Calculated properties

MgBe2Te3 in Cmc21 was studied in DD-r2SCANH with spin-orbit coupling, where its calculated energy band gap equals 3.34 eV.
Within r2SCAN+rVV10, RbLa2Ag3Te8 in Cm is found to have a calculated energy band gap of 0.00 eV.
Within TASK, wolframite-type indium niobate is found to have a calculated energy band gap of 4.34 eV.
Nd6TmS8 in Fm-3m was studied in r²SCAN (remark: 4f levels left out), where its calculated energy band gap equals 0.00 eV.